Simulation summary

Q: What does PBEsol give for VSe (P63/mmc) (remark: not the ground state)?
A: The directionally averaged resistivity–mean free path product is 12.24 10⁻¹⁶ Ω m², the resistivity–mean free path product in the basal plane is 20.10 10⁻¹⁶ Ω m² and the ρ × λ parallel to the c axis is 6.872 10⁻¹⁶ Ω m².